According to r2SCAN+rVV10 with HSE06 band edges, C substituting for Se in α-As2Se3 (on the 4e site with 2 As neighbours at a mean 2.41 Å, in the growth that favours it most, with chemical potentials relative to the elements of 0 eV for C and -0.23 eV for Se) (remark: a lower state may be missing; not checked against measurements) has a formation energy with Fermi level at valence band top (charge 0) of 2.86 eV, a formation energy with Fermi level at valence band top (charge -1) of 4.65 eV, a formation energy with Fermi level at valence band top (charge -2) of 5.99 eV and a formation energy with Fermi level in mid gap of 2.86 eV. At the r2SCAN with HSE06 band edges level, La on Hf's site in HfO2 (Pca21) (in the growth that favours it most, with chemical potentials relative to the elements of -8.14 eV for La and -9.15 eV for Hf) (remark: not checked against measurements) shows a formation energy with Fermi level at valence band top (charge +1) of 2.99 eV, a formation energy with Fermi level at valence band top (charge -1) of 3.84 eV and a formation energy with Fermi level in mid gap of 0.80 eV. At the r2SCAN with HSE06 band edges level, Re on Si's site in alpha-quartz SiO2 (P3221) (in the growth that favours it most, with chemical potentials relative to the elements of 0 eV for Re and -4.13 eV for Si) (remark: not checked against measurements) shows a formation energy with Fermi level at valence band top (charge +1) of -0.27 eV, a formation energy with Fermi level at valence band top (charge 0) of 3.63 eV, a formation energy with Fermi level at valence band top (charge -1) of 9.44 eV, a formation energy with Fermi level at valence band top (charge -2) of 15.93 eV and a formation energy with Fermi level in mid gap of 3.63 eV. According to r2SCAN with HSE06 band edges, interstitial Fe in cubic In2O3 (in the growth that favours it most, with chemical potentials relative to the elements of 0 eV for Fe) (remark: a lower state may be missing; not checked against measurements) has a formation energy with Fermi level at valence band top (charge +2) of -2.95 eV. At the r2SCAN+rVV10 with HSE06 band edges level, Sb on S's site in 2H-MoS2 (P63/mmc) (in the growth that favours it most, with chemical potentials relative to the elements of -0.04 eV for Sb and -1.44 eV for S) (remark: not converged with the cell's size; not checked against measurements) shows a formation energy with Fermi level at valence band top (charge -1) of 1.40 eV and a formation energy with Fermi level in mid gap of 0.66 eV. At the r2SCAN with HSE06 band edges level, Cu on Ga's site in zinc-blende GaAs (F-43m) (in the growth that favours it most, with chemical potentials relative to the elements of 0 eV for Cu and -0.9 eV for Ga) (remark: not checked against measurements) shows a formation energy with Fermi level at valence band top (charge 0) of 1.36 eV, a formation energy with Fermi level at valence band top (charge -1) of 1.56 eV, a formation energy with Fermi level at valence band top (charge -2) of 2.12 eV and a formation energy with Fermi level in mid gap of 0.76 eV. At the r2SCAN with HSE06 band edges level, Ce substituting for Ga in ZnInGaO4 (R3m) (in the growth that favours it most, with chemical potentials relative to the elements of -5.03 eV for Ce and -0.8 eV for Ga) (remark: not checked against measurements) shows a formation energy with Fermi level at valence band top (charge +1) of -0.79 eV and a formation energy with Fermi level in mid gap of 0.72 eV. According to r2SCAN with HSE06 band edges, interstitial Cl in ferroelectric LiTaO3 (R3c) (in the growth that favours it most, with chemical potentials relative to the elements of -1.2 eV for Cl) (remark: a lower state may be missing; not checked against measurements) has a formation energy with Fermi level at valence band top (charge 0) of 5.85 eV, a formation energy with Fermi level at valence band top (charge -1) of 8.06 eV and a formation energy with Fermi level in mid gap of 5.34 eV. At the r2SCAN with HSE06 band edges level, substitutional Er in Ge (with chemical potentials relative to the elements of 0 eV for Er and 0 eV for Ge) (remark: an unsure finite-size correction; not converged with the cell's size; the guest's 4f shell is frozen; not checked against measurements) shows a formation energy with Fermi level at valence band top (charge +1) of 1.56 eV. According to r2SCAN+rVV10 with HSE06 band edges, Ir substituting for In in InAs (in the growth that favours it most, with chemical potentials relative to the elements of -0.56 eV for Ir and -0.17 eV for In) (remark: not checked against measurements) has a formation energy with Fermi level at valence band top (charge +2) of 2.20 eV, a formation energy with Fermi level at valence band top (charge +1) of 2.32 eV and a formation energy with Fermi level in mid gap of 2.54 eV. According to r2SCAN+rVV10 with HSE06 band edges + a hydrogenic model with r2SCAN's band mass, Si substituting for In in InP (in the growth that favours it most, with chemical potentials relative to the elements of 0 eV for Si and -0.36 eV for In) (remark: not checked against measurements) has a formation energy with Fermi level at valence band top (charge 0) of 0.83 eV. At the r2SCAN+rVV10 with HSE06 band edges level, interstitial Fe in InSb (in the growth that favours it most, with chemical potentials relative to the elements of 0 eV for Fe) (remark: an unsure finite-size correction; a lower state may be missing; not checked against measurements) shows a formation energy with Fermi level at valence band top (charge +2) of 1.63 eV, a formation energy with Fermi level at valence band top (charge +1) of 1.66 eV and a formation energy with Fermi level in mid gap of 1.84 eV. At the r2SCAN with HSE06 band edges level, Rh on La's site in hexagonal La2O3 (P-3m1) (in the growth that favours it most, with chemical potentials relative to the elements of 0 eV for Rh and -6.43 eV for La) (remark: an unsure finite-size correction; not checked against measurements) shows a formation energy with Fermi level at valence band top (charge +6) of -3.46 eV. At the r2SCAN with HSE06 band edges + a hydrogenic model with r2SCAN's band mass level, interstitial Cu in 4H-SiC (in the growth that favours it most, with chemical potentials relative to the elements of 0 eV for Cu) (remark: a lower state may be missing; not checked against measurements) shows a formation energy with Fermi level at valence band top (charge 0) of 6.30 eV. According to r2SCAN+rVV10 with HSE06 band edges, interstitial Mo in alpha-Sb2Te3 (in the growth that favours it most, with chemical potentials relative to the elements of -0.48 eV for Mo) (remark: an unsure finite-size correction; a lower state may be missing; the defect may not keep this charge in a larger cell; not checked against measurements) has a formation energy with Fermi level at valence band top (charge +4) of 2.48 eV. At the r2SCAN with HSE06 band edges level, interstitial Ni in ordered Ge0.25Si0.75 (P-4m2) (an ordered alloy, in the growth that favours it most, with chemical potentials relative to the elements of -1.05 eV for Ni) (remark: a lower state may be missing; not checked against measurements) shows a formation energy with Fermi level at valence band top (charge 0) of 1.93 eV and a formation energy with Fermi level in mid gap of 1.93 eV. According to r2SCAN with HSE06 band edges, interstitial Cr in Cu2O (Pn-3m) (in the growth that favours it most, with chemical potentials relative to the elements of -3.96 eV for Cr) (remark: a lower state may be missing; the guest may have taken a host atom's site; not checked against measurements) has a formation energy with Fermi level at valence band top (charge +2) of 3.98 eV, a formation energy with Fermi level at valence band top (charge +1) of 4.49 eV and a formation energy with Fermi level in mid gap of 5.51 eV. According to r2SCAN+rVV10 with HSE06 band edges, interstitial F in trigonal Te (in the growth that favours it most, with chemical potentials relative to the elements of -2.85 eV for F) (remark: an unsure finite-size correction; a lower state may be missing; not checked against measurements) has a formation energy with Fermi level at valence band top (charge +1) of 0.86 eV, a formation energy with Fermi level at valence band top (charge -1) of 1.53 eV and a formation energy with Fermi level in mid gap of 1.16 eV. According to HSE06 hybrid DFT, interstitial Al in ordered Hf0.5Zr0.5O2 (P21) (an ordered alloy, with the pure elements as reservoirs) (remark: a lower state may be missing; not checked against measurements) has a formation energy with Fermi level at valence band top (charge -1) of 9.88 eV. At the r2SCAN with HSE06 band edges level, Nb on Ti's site in tetragonal PbTiO3 (P4mm) (in the growth that favours it most, with chemical potentials relative to the elements of -3.69 eV for Nb and -4.66 eV for Ti) (remark: not checked against measurements) shows a formation energy with Fermi level at valence band top (charge +1) of -1.80 eV and a formation energy with Fermi level in mid gap of -0.28 eV. At the r2SCAN with HSE06 band edges level, Be substituting for Zn in ZnO (in the growth that favours it most, with chemical potentials relative to the elements of -2.67 eV for Be and 0 eV for Zn) (remark: not checked against measurements) shows a formation energy with Fermi level at valence band top (charge 0) of 0.56 eV and a formation energy with Fermi level in mid gap of 0.56 eV. At the r2SCAN with HSE06 band edges level, interstitial As in monoclinic ZrO2 (P21/c) (in the growth that favours it most, with chemical potentials relative to the elements of 0 eV for As) (remark: a lower state may be missing; not checked against measurements) shows a formation energy with Fermi level at valence band top (charge +3) of -4.08 eV, a formation energy with Fermi level at valence band top (charge +2) of -0.48 eV, a formation energy with Fermi level at valence band top (charge +1) of 1.74 eV, a formation energy with Fermi level at valence band top (charge -1) of 9.73 eV, a formation energy with Fermi level at valence band top (charge -2) of 14.23 eV and a formation energy with Fermi level at valence band top (charge -3) of 18.08 eV. At the r2SCAN+rVV10 with HSE06 band edges level, interstitial Ti in zinc-blende GaSb (F-43m) (in the growth that favours it most, with chemical potentials relative to the elements of -1.04 eV for Ti) (remark: an unsure finite-size correction; a lower state may be missing; not checked against measurements) shows a formation energy with Fermi level at valence band top (charge +2) of 1.56 eV, a formation energy with Fermi level at valence band top (charge +1) of 1.67 eV and a formation energy with Fermi level in mid gap of 2.11 eV. At the r2SCAN with HSE06 band edges level, interstitial Cu in wurtzite InN (P63mc) (with chemical potentials relative to the elements of -0.23 eV for Cu) (remark: an unsure finite-size correction; a lower state may be missing; not checked against measurements) shows a formation energy with Fermi level at valence band top (charge +1) of 1.21 eV and a formation energy with Fermi level in mid gap of 1.55 eV. According to r2SCAN with HSE06 band edges, As substituting for N in sinoite (Si2ON2) (in the growth that favours it most, with chemical potentials relative to the elements of -0.09 eV for As and -2.18 eV for N) (remark: not converged with the cell's size; an unsure finite-size correction; not checked against measurements) has a formation energy with Fermi level at valence band top (charge +2) of 1.52 eV. According to HSE06 hybrid DFT, Cu substituting for Li in trigonal LiNbO3 (with the pure elements as reservoirs) (remark: not checked against measurements) has a formation energy with Fermi level at valence band top (charge 0) of 3.37 eV. At the r2SCAN with HSE06 band edges level, interstitial P in BN (F-43m) (in the growth that favours it most, with chemical potentials relative to the elements of 0 eV for P) (remark: a lower state may be missing; an unsure finite-size correction; not checked against measurements) shows a formation energy with Fermi level at valence band top (charge +2) of 10.32 eV. According to r2SCAN+rVV10 with HSE06 band edges + a hydrogenic model with r2SCAN's band mass, Br substituting for Se in rhombohedral InSe (on the 3a site with 3 In neighbours at a mean 2.65 Å, in the growth that favours it most, with chemical potentials relative to the elements of -1.27 eV for Br and -1.1 eV for Se) (remark: not checked against measurements) has a formation energy with Fermi level at valence band top (charge 0) of 1.12 eV. At the r2SCAN with HSE06 band edges level, Al substituting for Ti in rhombohedral BaTiO3 (R3m) (in the growth that favours it most, with chemical potentials relative to the elements of -7.01 eV for Al and -8.9 eV for Ti) (remark: not checked against measurements) shows a formation energy with Fermi level at valence band top (charge +1) of 1.11 eV, a formation energy with Fermi level at valence band top (charge -1) of 2.53 eV and a formation energy with Fermi level in mid gap of 0.55 eV. At the r2SCAN with HSE06 band edges level, Ni substituting for Al in AlAs (in the growth that favours it most, with chemical potentials relative to the elements of -0.36 eV for Ni and -1.02 eV for Al) (remark: not checked against measurements) shows a formation energy with Fermi level at valence band top (charge +1) of 1.70 eV, a formation energy with Fermi level at valence band top (charge 0) of 1.69 eV, a formation energy with Fermi level at valence band top (charge -1) of 2.56 eV, a formation energy with Fermi level at valence band top (charge -2) of 4.59 eV and a formation energy with Fermi level in mid gap of 1.51 eV. According to r2SCAN with HSE06 band edges, W substituting for Ga in GaN (in the growth that favours it most, with chemical potentials relative to the elements of 0 eV for W and -0.27 eV for Ga) (remark: not checked against measurements) has a formation energy with Fermi level at valence band top (charge +2) of -1.34 eV, a formation energy with Fermi level at valence band top (charge +1) of 0.59 eV and a formation energy with Fermi level in mid gap of 1.87 eV. At the r2SCAN+rVV10 with HSE06 band edges level, interstitial Zn in 2H-WS2 (in the growth that favours it most, with chemical potentials relative to the elements of -0.58 eV for Zn) (remark: a lower state may be missing; not checked against measurements) shows a formation energy with Fermi level at valence band top (charge +2) of 1.23 eV, a formation energy with Fermi level at valence band top (charge +1) of 1.74 eV, a formation energy with Fermi level at valence band top (charge 0) of 2.61 eV and a formation energy with Fermi level in mid gap of 2.53 eV.